First-principles data

Calculations on Mo(NH₃)(CO)₄(ad) → Mo(NH₂)(CO)₄(ad) + H(ad) on β-Mo₂N(001) (Mo/N-terminated) with harmonic transition-state theory on r2SCAN+rVV10//rev-vdW-DF2 (remark: the same calculation in rev-vdW-DF2 missed its lab check on barriers) yield a log10 of the forward rate constant in s⁻¹ (200 °C) of 0.9, a log10 of the forward rate constant in s⁻¹ (300 °C) of 2.9 and a log10 of the forward rate constant in s⁻¹ (400 °C) of 4.3.

Calculations on the reaction cyclo[CCCCHCH]* → CCHCHCC* on Al-terminated D023-ZrAl3(110) with harmonic transition-state theory on rev-vdW-DF2 (remark: this method missed its lab check on barriers) yield a log10 of the forward rate constant in s⁻¹ (200 °C) of 3.8, a log10 of the forward rate constant in s⁻¹ (300 °C) of 5.5, a log10 of the forward rate constant in s⁻¹ (400 °C) of 6.6 and a log10 of the backward rate constant in s⁻¹ (300 °C) of 6.8.

With harmonic transition-state theory on rev-vdW-DF2, we obtain for on-surface decomposition of Mo(N(CH₃)₂)4* to Mo(N(CH₃)₂)3* and N(CH₃)₂* on Mo(321) with an C coverage of 7.2 per nm² (periodic surface cell of 1.67 square nanometres) (remark: this method missed its lab check on clean surfaces' barriers; the surface itself rearranges; an adsorbed state may be short-lived) a log10 of the forward rate constant in s⁻¹ (200 °C) of 11.9, a log10 of the forward rate constant in s⁻¹ (300 °C) of 12.2 and a log10 of the forward rate constant in s⁻¹ (400 °C) of 12.3.

Calculations on CCO* → C2* + O* on Rh(211) precovered with 3.7 CHC/nm² (periodic surface cell of 1.07 square nanometres) with harmonic transition-state theory on rev-vdW-DF2 (remark: this method missed its lab check on clean surfaces' barriers; the barrier may be too high, as the path starts above the reactants' lowest state; the layer rearranges into a higher form than its reference, and a lower one may exist) yield a log10 of the forward rate constant in s⁻¹ (200 °C) of -15.5, a log10 of the forward rate constant in s⁻¹ (300 °C) of -10.7, a log10 of the forward rate constant in s⁻¹ (400 °C) of -7.3 and a log10 of the backward rate constant in s⁻¹ (300 °C, per site at unit coverages) of -0.3.

Calculations on cyclo[CH₂CH₂CH₂CH₂CH]* dissociating to cyclo[CH₂CH₂CH₂CHCH]* + H* on the θ-phase CuAl₂(101) surface with Al/Cu termination with harmonic transition-state theory on rev-vdW-DF2 (remark: this method missed its lab check on barriers) yield a log10 of the forward rate constant in s⁻¹ (200 °C) of 2.6, a log10 of the forward rate constant in s⁻¹ (300 °C) of 4.4, a log10 of the forward rate constant in s⁻¹ (400 °C) of 5.6 and a log10 of the backward rate constant in s⁻¹ (300 °C, per site at unit coverages) of 7.2.

With harmonic transition-state theory on optB88-vdW//rev-vdW-DF2, we obtain for the reaction AlH3(N(CH3)3)* → AlH3* + N(CH3)3* on Al/Cu-terminated η2-CuAl(001) (axes b < c < a) (remark: the same calculation in rev-vdW-DF2 missed its lab check on barriers; the saddle has no imaginary mode on a rigid slab) a log10 of the forward rate constant in s⁻¹ (200 °C) of -0.1, a log10 of the forward rate constant in s⁻¹ (300 °C) of 2.3, a log10 of the forward rate constant in s⁻¹ (400 °C) of 4.0, a log10 of the backward rate constant in s⁻¹ (300 °C, per site at unit coverages) of 2.4 and a log10 of the reaction probability per collision from the gas (300 °C) of 0.0.

With harmonic transition-state theory on RPBE//rev-vdW-DF2, we obtain for the reaction Ni(tmeda)Cl* + Al(CH3)2Cl2* → Ni(tmeda)(CH3)Cl* + Al(CH3)Cl2* on Al-terminated NiAl(100) (tmeda: tetramethylethylenediamine) a log10 of the forward rate constant in s⁻¹ (200 °C, per site at unit coverages) of -11.3, a log10 of the forward rate constant in s⁻¹ (300 °C, per site at unit coverages) of -7.3 and a log10 of the forward rate constant in s⁻¹ (400 °C, per site at unit coverages) of -4.5.

With harmonic transition-state theory on rev-vdW-DF2, we obtain for the reaction Al(CH3)2Cl* → Al(CH3)Cl* + CH3* on Al-terminated RuAl(100) precovered with 3.1 (Cp) per nm² (1.61 nm² cell) (remark: this method missed its lab check on clean surfaces' barriers; the saddle has no imaginary mode on a rigid slab; may be too fast, as any rise to the separated fragments isn't counted) a log10 of the forward rate constant in s⁻¹ (200 °C) of -1.7, a log10 of the forward rate constant in s⁻¹ (300 °C) of 0.6 and a log10 of the forward rate constant in s⁻¹ (400 °C) of 2.2.

With harmonic transition-state theory on RPBE//rev-vdW-DF2, we obtain for the reaction RuCp2* → Ru(Cp)* + (Cp)* on Ru(10-15) precovered with 8.9 O per nm² (periodic surface cell of 1.69 square nanometres) (remark: the layer rearranges into a higher form than its reference, and a lower one may exist; an adsorbate's ring lies on the surface, and has nearly left its metal; the layer has a lower arrangement that the search missed; the search may have missed a lower arrangement of the layer; may be too fast, as any rise to the separated fragments isn't counted; the reactant is unbound in this method, so this means little) a log10 of the forward rate constant in s⁻¹ (200 °C) of 9.6, a log10 of the forward rate constant in s⁻¹ (300 °C) of 10.4 and a log10 of the forward rate constant in s⁻¹ (400 °C) of 10.9.

Calculations on SiClOCH(CH₃)₂(a) → SiOCH(CH₃)₂(a) + Cl(a) on Ti₅Si₃(0001)-Si/Ti with harmonic transition-state theory on r2SCAN+rVV10//rev-vdW-DF2 (remark: the same calculation in rev-vdW-DF2 missed its lab check on barriers; run without spin, with rev-vdW-DF2's change with spin added; the program warned about an electronic state; the barrier may be far too high, as the top wasn't joined to the reactant; no saddle, as the path falls straight to the products) yield a log10 of the forward rate constant in s⁻¹ (200 °C) of 2.6, a log10 of the forward rate constant in s⁻¹ (300 °C) of 4.4, a log10 of the forward rate constant in s⁻¹ (400 °C) of 5.7 and a log10 of the backward rate constant in s⁻¹ (300 °C, per site at unit coverages) of -3.0.

With harmonic transition-state theory on RPBE//rev-vdW-DF2, we obtain for the dissociation of adsorbed CF₄ into adsorbed CF₃ and F on Ir(100) a log10 of the forward rate constant in s⁻¹ (200 °C) of -8.0, a log10 of the forward rate constant in s⁻¹ (300 °C) of -4.2, a log10 of the forward rate constant in s⁻¹ (400 °C) of -1.6, a log10 of the backward rate constant in s⁻¹ (300 °C, per site at unit coverages) of -3.1 and a log10 of the reaction probability per collision from the gas (300 °C) of -19.7.

With harmonic transition-state theory on r2SCAN+rVV10//rev-vdW-DF2, we obtain for cyclo[C(CH₂O)CHCHCHCH]* + O* → cyclo[C(CHO)CHCHCHCH]* + OH* on Pt(111) (remark: the same calculation in rev-vdW-DF2 missed its lab check on barriers) a log10 of the forward rate constant in s⁻¹ (200 °C, per site at unit coverages) of -0.2, a log10 of the forward rate constant in s⁻¹ (300 °C, per site at unit coverages) of 2.2, a log10 of the forward rate constant in s⁻¹ (400 °C, per site at unit coverages) of 3.8 and a log10 of the backward rate constant in s⁻¹ (300 °C, per site at unit coverages) of -2.5.

With harmonic transition-state theory on r2SCAN+rVV10//rev-vdW-DF2, we obtain for the reaction Ni(Me-amd)* → Ni* + Me-amd* on Ni/Si-terminated NiSi(010) (axes b < a < c) (Me-amd: N,N'-dimethylacetamidinate) (remark: the same calculation in rev-vdW-DF2 missed its lab check on barriers; the barrier may be too low, as DFT didn't follow the whole path) a log10 of the forward rate constant in s⁻¹ (200 °C) of 6.4, a log10 of the forward rate constant in s⁻¹ (300 °C) of 7.6, a log10 of the forward rate constant in s⁻¹ (400 °C) of 8.4 and a log10 of the backward rate constant in s⁻¹ (300 °C, per site at unit coverages) of 5.2.

With harmonic transition-state theory on rev-vdW-DF2, we obtain for the fragmentation of adsorbed TiBr₄ into adsorbed TiBr₃ and one bromine adatom on the Si-terminated (111) face of C54 TiSi₂ precovered with iodine at an areal density of 5.9 atoms/nm² (periodic surface cell of 1.36 square nanometres) (remark: this method missed its lab check on clean surfaces' barriers; the layer has a lower arrangement that the search missed; the layer rearranges into a higher form than its reference, and a lower one may exist; only an estimate, as no saddle converged; may be too fast, as any rise to the separated fragments isn't counted) a log10 of the forward rate constant in s⁻¹ (200 °C) of 8.8, a log10 of the forward rate constant in s⁻¹ (300 °C) of 9.4 and a log10 of the forward rate constant in s⁻¹ (400 °C) of 9.8.

With harmonic transition-state theory on r2SCAN+rVV10//rev-vdW-DF2, we obtain for the reaction (MeCp)* → cyclo[C(CH2)CHCHCHCH]* + H* on Si-terminated HfSi(210) (axes b < c < a) (remark: the same calculation in rev-vdW-DF2 missed its lab check on barriers) a log10 of the forward rate constant in s⁻¹ (200 °C) of 2.1, a log10 of the forward rate constant in s⁻¹ (300 °C) of 3.9, a log10 of the forward rate constant in s⁻¹ (400 °C) of 5.1 and a log10 of the backward rate constant in s⁻¹ (300 °C, per site at unit coverages) of 6.3.

Calculations on Ti(CH₃)Cl₂* dissociation into TiCl₂* and CH₃* on the N/Ti-terminated TiN(100) surface with harmonic transition-state theory on RPBE//rev-vdW-DF2 yield a log10 of the forward rate constant in s⁻¹ (200 °C) of -0.9, a log10 of the forward rate constant in s⁻¹ (300 °C) of 1.4, a log10 of the forward rate constant in s⁻¹ (400 °C) of 3.1 and a log10 of the backward rate constant in s⁻¹ (300 °C, per site at unit coverages) of 5.3.